When PdRh₂Ni₇ [P1̄, #2] is calculated with DFT-r2SCAN, the first-neighbor distance r(Ni–Rh) is 2.47 angstrom, the shortest Ni–Ni distance is 2.48 angstrom and the first-neighbor distance r(Ni–Pd) is 2.57 angstrom.

When Rh₁₄NiCo [Amm2, #38] is calculated with DFT-r2SCAN, the first-neighbor distance r(Co–Rh) is 2.62 angstrom, the first-neighbor distance r(Ni–Rh) is 2.62 angstrom and the shortest Rh–Rh distance is 2.63 angstrom.

When AuCuCa₃ [C2/m, #12] is calculated with DFT-r2SCAN, the shortest Cu–Cu distance is 2.47 angstrom, the first-neighbor distance r(Ca–Cu) is 2.83 angstrom and the first-neighbor distance r(Ca–Au) is 3.03 angstrom.

We ran r²SCAN+rVV10 on C₁₂H₉Cl₄NO [P1̄, #2] and found that its first-neighbor distance r(H–N) is 1.01 angstrom, its first-neighbor distance r(H–O) is 1.02 angstrom, its first-neighbor distance r(C–H) is 1.08 angstrom, its first-neighbor distance r(C–O) is 1.34 angstrom, its shortest C–C distance is 1.38 angstrom and its first-neighbor distance r(C–Cl) is 1.72 angstrom.

We ran DFT-r2SCAN on Ca8Zn2P [C2/m] and found that its first-neighbor distance r(Ca–P) is 2.82 angstrom and its first-neighbor distance r(Ca–Zn) is 3.00 angstrom.

We ran DFT-r2SCAN on Hf₂Zn₂BaO₇ [I4/mmm, #139] and found that its first-neighbor distance r(Hf–O) is 2.06 angstrom, its first-neighbor distance r(Zn–O) is 2.10 angstrom and its first-neighbor distance r(Ba–O) is 2.95 angstrom.

We ran r²SCAN+rVV10 on NaBaAg2Te4 [I4mm] and found that its first-neighbor distance r(Ag–Te) is 2.84 angstrom, its shortest Te–Te distance is 3.17 angstrom, its first-neighbor distance r(Na–Te) is 3.33 angstrom and its first-neighbor distance r(Ba–Te) is 3.43 angstrom.

We ran r²SCAN+rVV10 on CdBr₂·2H₂O [C2/m, #12] and found that its first-neighbor distance r(O–H) is 0.97 angstrom, its first-neighbor distance r(Cd–O) is 2.29 angstrom and its first-neighbor distance r(H–Br) is 2.40 angstrom.

When Er₂H₂IBr₃ [P3m1, #156] is calculated with r²SCAN+rVV10, the first-neighbor distance r(Er–H) is 2.20 angstrom, the first-neighbor distance r(Er–Br) is 2.89 angstrom, the first-neighbor distance r(H–Br) is 2.89 angstrom and the first-neighbor distance r(H–I) is 3.04 angstrom.

We ran DFT-r2SCAN on Sm5Tb3N8 [R-3m] and found that its first-neighbor distance r(Tb–N) is 2.49 angstrom and its first-neighbor distance r(Sm–N) is 2.50 angstrom.

When Ni₄CoTi₅ [P4/mmm, #123] is calculated with DFT-r2SCAN, the first-neighbor distance r(Ti–Ni) is 2.51 angstrom and the first-neighbor distance r(Ti–Co) is 2.58 angstrom.

We ran DFT-r2SCAN on Sn₃Ce₄Si [Pm, #6] and found that its first-neighbor distance r(Sn–Si) is 2.83 angstrom, its shortest Sn–Sn distance is 2.96 angstrom, its first-neighbor distance r(Ce–Si) is 3.15 angstrom and its first-neighbor distance r(Ce–Sn) is 3.21 angstrom.

When MoNpBa₂O₆ [I4/m, #87] is calculated with r²SCAN+U, the first-neighbor distance r(Mo–O) is 2.12 angstrom, the first-neighbor distance r(Np–O) is 2.12 angstrom and the first-neighbor distance r(Ba–O) is 2.83 angstrom.

We ran DFT-r2SCAN on Sc3Mg4In [Immm] and found that its shortest Mg–Mg distance is 3.01 angstrom, its first-neighbor distance r(Sc–In) is 3.08 angstrom and its first-neighbor distance r(Sc–Mg) is 3.18 angstrom.

When MgCu4Ge2 [R-3m] is calculated with DFT-r2SCAN, the first-neighbor distance r(Cu–Ge) is 2.44 angstrom, the shortest Cu–Cu distance is 2.47 angstrom and the first-neighbor distance r(Mg–Ge) is 2.87 angstrom.

When HfMgN₂ [Pnma, #62] is calculated with DFT-r2SCAN, the first-neighbor distance r(Hf–N) is 2.07 angstrom and the first-neighbor distance r(Mg–N) is 2.12 angstrom.

When K2NiF5 [P4/mmm] is calculated with r²SCAN+U, the first-neighbor distance r(Ni–F) is 1.81 angstrom and the first-neighbor distance r(K–F) is 2.83 angstrom.

When BaAg4Cu3F12 [Im-3] is calculated with r²SCAN+U, the first-neighbor distance r(Cu–F) is 1.90 angstrom, the first-neighbor distance r(Ag–F) is 2.37 angstrom and the first-neighbor distance r(Ba–F) is 3.07 angstrom.

We ran r²SCAN+rVV10 on VCeBa₃S₆ [R3̄c, #167] and found that its first-neighbor distance r(V–S) is 2.53 angstrom, its first-neighbor distance r(Ce–S) is 2.76 angstrom and its first-neighbor distance r(Ba–S) is 3.16 angstrom.

When In₃Rh₂NiMg₃ [P6̄2m, #189] is calculated with DFT-r2SCAN, the first-neighbor distance r(Ni–In) is 2.63 angstrom, the first-neighbor distance r(Rh–In) is 2.76 angstrom and the first-neighbor distance r(Mg–Rh) is 2.82 angstrom.

When PbAtBr₂ [C2/m, #12] is calculated with r²SCAN+rVV10, the shortest At–At distance is 2.91 angstrom and the first-neighbor distance r(Pb–Br) is 2.98 angstrom.

We ran r²SCAN+rVV10 on C6H12Cl2GeSe2 [Cmc21] and found that its first-neighbor distance r(C–H) is 1.09 angstrom, its first-neighbor distance r(C–Se) is 1.97 angstrom and its first-neighbor distance r(Ge–Cl) is 2.30 angstrom.

When Sn₃ZnSc₅ [P6₃/mcm, #193] is calculated with DFT-r2SCAN, the first-neighbor distance r(Sc–Zn) is 2.77 angstrom, the first-neighbor distance r(Sc–Sn) is 2.93 angstrom and the shortest Sc–Sc distance is 3.07 angstrom.

We ran DFT-r2SCAN on AgRhSrGe [P4/nmm, #129] and found that its first-neighbor distance r(Rh–Ge) is 2.43 angstrom, its shortest Ag–Ag distance is 2.89 angstrom and its first-neighbor distance r(Sr–Ge) is 3.24 angstrom.